At the harmonic transition-state theory on r²SCAN+rVV10//rev-vdW-DF2 level, the reaction Ru(C6H6)(chd)* + O* → Ru(chd)* + cyclo[CH(O)CHCHCHCHCH]* on Ru(0001) (chd: 1,3-cyclohexadiene) (remark: the same calculation in rev-vdW-DF2 missed its lab check on barriers; the path may rise further; only an estimate, as no saddle converged) shows a log10 of the forward rate constant in s⁻¹ (200 °C, per site at unit coverages) of -0.3, a log10 of the forward rate constant in s⁻¹ (300 °C, per site at unit coverages) of 2.0, a log10 of the forward rate constant in s⁻¹ (400 °C, per site at unit coverages) of 3.6 and a log10 of the backward rate constant in s⁻¹ (300 °C, per site at unit coverages) of -7.9.
According to harmonic transition-state theory on r²SCAN+rVV10//rev-vdW-DF2, MoBr4* → MoBr3* + Br* on Mo(110) already carrying 8.0 × 10¹⁴ N adatoms/cm² (surface cell area 1.12 nm²) (remark: the same calculation in rev-vdW-DF2 missed its lab check on clean surfaces' barriers; the layer rearranges into a higher form than its reference, and a lower one may exist; an adsorbed state may be short-lived; it may split as it lands; the saddle has no imaginary mode on a rigid slab) has a log10 of the forward rate constant in s⁻¹ (200 °C) of 7.2, a log10 of the forward rate constant in s⁻¹ (300 °C) of 8.1 and a log10 of the forward rate constant in s⁻¹ (400 °C) of 8.8.
At the harmonic transition-state theory on rev-vdW-DF2 level, (CH3)2NNH2(a) → N(CH3)2(a) + NH2(a), HfN(100), Hf/N termination (remark: this method missed its lab check on barriers; the program warned about an electronic state) shows a log10 of the forward rate constant in s⁻¹ (200 °C) of 11.4, a log10 of the forward rate constant in s⁻¹ (300 °C) of 11.8, a log10 of the forward rate constant in s⁻¹ (400 °C) of 12.1, a log10 of the backward rate constant in s⁻¹ (300 °C, per site at unit coverages) of -12.9 and a log10 of the reaction probability per collision from the gas (300 °C) of 0.0.
According to harmonic transition-state theory on optB88-vdW//rev-vdW-DF2, the step in which adsorbed TaCl5 and adsorbed SiI3 react to give adsorbed TaCl4 and adsorbed SiClI3 on Si-terminated TaSi2(10-12) (remark: the same calculation in rev-vdW-DF2 missed its lab check on barriers; further bonds break past the saddle) has a log10 of the forward rate constant in s⁻¹ (200 °C, per site at unit coverages) of 3.5, a log10 of the forward rate constant in s⁻¹ (300 °C, per site at unit coverages) of 5.0, a log10 of the forward rate constant in s⁻¹ (400 °C, per site at unit coverages) of 6.1 and a log10 of the backward rate constant in s⁻¹ (300 °C, per site at unit coverages) of 12.6.
According to harmonic transition-state theory on rev-vdW-DF2, CH3C(CH2)CH3(a) → CH3C(CH2)CH2(a) + H(a) on the W(110) facet (remark: this method missed its lab check on barriers) has a log10 of the forward rate constant in s⁻¹ (200 °C) of 8.5, a log10 of the forward rate constant in s⁻¹ (300 °C) of 9.4, a log10 of the forward rate constant in s⁻¹ (400 °C) of 10.0, a log10 of the backward rate constant in s⁻¹ (300 °C, per site at unit coverages) of 0.9 and a log10 of the reaction probability per collision from the gas (300 °C) of 0.0.
According to harmonic transition-state theory on RPBE//rev-vdW-DF2, the reaction BH2N(C(CH3)(NCH3))(CH3)* → BHN(C(CH3)(NCH3))(CH3)* + H* on Co(0001) has a log10 of the forward rate constant in s⁻¹ (200 °C) of 7.4, a log10 of the forward rate constant in s⁻¹ (300 °C) of 8.4, a log10 of the forward rate constant in s⁻¹ (400 °C) of 9.1, a log10 of the backward rate constant in s⁻¹ (300 °C, per site at unit coverages) of 12.1 and a log10 of the reaction probability per collision from the gas (300 °C) of -7.0.
At the harmonic transition-state theory on RPBE//rev-vdW-DF2 level, the reaction SiH3* → SiH2* + H* on Co/Si-terminated CoSi(100) shows a log10 of the forward rate constant in s⁻¹ (200 °C) of 11.8, a log10 of the forward rate constant in s⁻¹ (300 °C) of 12.1, a log10 of the forward rate constant in s⁻¹ (400 °C) of 12.3 and a log10 of the backward rate constant in s⁻¹ (300 °C, per site at unit coverages) of 12.4.
At the harmonic transition-state theory on RPBE//rev-vdW-DF2 level, SiClF3(ads) → SiClF2(ads) + F(ads) on Si-terminated tetragonal MoSi2(112) (remark: only an estimate, as no saddle converged; the reactant is unbound in this method, so this means little) shows a log10 of the forward rate constant in s⁻¹ (200 °C) of 1.0, a log10 of the forward rate constant in s⁻¹ (300 °C) of 2.9 and a log10 of the forward rate constant in s⁻¹ (400 °C) of 4.2.
According to harmonic transition-state theory on rev-vdW-DF2, CH3CH(CH3)NCHCNC(CH2)CH3(a) → CH3CH(CH3)NCHCNC(CH2)CH2(a) + H(a) on the Ni(111) facet (remark: this method missed its lab check on barriers) has a log10 of the forward rate constant in s⁻¹ (200 °C) of 8.2, a log10 of the forward rate constant in s⁻¹ (300 °C) of 9.0, a log10 of the forward rate constant in s⁻¹ (400 °C) of 9.5 and a log10 of the backward rate constant in s⁻¹ (300 °C, per site at unit coverages) of 7.5.
At the harmonic transition-state theory on rev-vdW-DF2 level, the reaction Al(C2H5)2(EtCp)* → Al(C2H5)2* + (EtCp)* on Al-terminated RuAl(100) (remark: this method missed its lab check on barriers; no saddle, and the path may rise further) shows a log10 of the forward rate constant in s⁻¹ (200 °C) of 11.8, a log10 of the forward rate constant in s⁻¹ (300 °C) of 11.9, a log10 of the forward rate constant in s⁻¹ (400 °C) of 12.1, a log10 of the backward rate constant in s⁻¹ (300 °C, per site at unit coverages) of 11.2 and a log10 of the reaction probability per collision from the gas (300 °C) of 0.0.
At the harmonic transition-state theory on optB88-vdW//rev-vdW-DF2 level, the Al(C2H5)I2* fragmentation step giving AlI2* + C2H5* on a θ-CuAl2(001) slab terminated by Al (remark: the same calculation in rev-vdW-DF2 missed its lab check on barriers) shows a log10 of the forward rate constant in s⁻¹ (200 °C) of 3.8, a log10 of the forward rate constant in s⁻¹ (300 °C) of 5.2, a log10 of the forward rate constant in s⁻¹ (400 °C) of 6.2, a log10 of the backward rate constant in s⁻¹ (300 °C, per site at unit coverages) of 5.6 and a log10 of the reaction probability per collision from the gas (300 °C) of 0.0.
At the harmonic transition-state theory on RPBE//rev-vdW-DF2 level, the reaction TiCpCl* → Ti(Cp)* + Cl* on Si-terminated TiSi(210) (axes b < c < a) shows a log10 of the forward rate constant in s⁻¹ (200 °C) of 5.5, a log10 of the forward rate constant in s⁻¹ (300 °C) of 7.0, a log10 of the forward rate constant in s⁻¹ (400 °C) of 8.1 and a log10 of the backward rate constant in s⁻¹ (300 °C, per site at unit coverages) of 13.1.
At the harmonic transition-state theory on rev-vdW-DF2 level, the reaction H2* + F* → HF* + H* on Ir(111) precovered with 7.8 F per nm² (1.03 nm² cell) (remark: this method missed its lab check on clean surfaces' barriers; an adsorbed state may be short-lived; may be too fast, as any rise to the separated fragments isn't counted) shows a log10 of the forward rate constant in s⁻¹ (200 °C, per site at unit coverages) of 11.7, a log10 of the forward rate constant in s⁻¹ (300 °C, per site at unit coverages) of 11.8 and a log10 of the forward rate constant in s⁻¹ (400 °C, per site at unit coverages) of 11.9.
According to harmonic transition-state theory on optB88-vdW//rev-vdW-DF2, the reaction TiCpCl* → TiCl* + (Cp)* on N/Ti-terminated TiN(100) (remark: the same calculation in rev-vdW-DF2 missed its lab check on barriers) has a log10 of the forward rate constant in s⁻¹ (200 °C) of -7.3, a log10 of the forward rate constant in s⁻¹ (300 °C) of -3.5, a log10 of the forward rate constant in s⁻¹ (400 °C) of -0.9 and a log10 of the backward rate constant in s⁻¹ (300 °C, per site at unit coverages) of 11.2.
At the harmonic transition-state theory on optB88-vdW//rev-vdW-DF2 level, the decomposition of adsorbed SiI3N(C(CH3)(NCH(CH3)2))(CH(CH3)2) to adsorbed SiI2N(C(CH3)(NCH(CH3)2))(CH(CH3)2) and an adsorbed iodine atom on the Ni termination of δ-Ni2Si(100) (indexed with b < a < c) (remark: the same calculation in rev-vdW-DF2 missed its lab check on barriers; a lower, chelated state may have been missed; further bonds break past the saddle) shows a log10 of the forward rate constant in s⁻¹ (200 °C) of 11.7, a log10 of the forward rate constant in s⁻¹ (300 °C) of 11.9 and a log10 of the forward rate constant in s⁻¹ (400 °C) of 12.0.
At the harmonic transition-state theory on rev-vdW-DF2 level, the reaction Pt(CH3)3(Cp)* → Pt(CH3)3* + (Cp)* on Si-terminated PtSi(011) (axes b < a < c) (remark: this method missed its lab check on barriers; the path may rise further; only an estimate, as no saddle converged) shows a log10 of the forward rate constant in s⁻¹ (200 °C) of 5.8, a log10 of the forward rate constant in s⁻¹ (300 °C) of 7.1, a log10 of the forward rate constant in s⁻¹ (400 °C) of 8.0, a log10 of the backward rate constant in s⁻¹ (300 °C, per site at unit coverages) of -9.9 and a log10 of the reaction probability per collision from the gas (300 °C) of -3.9.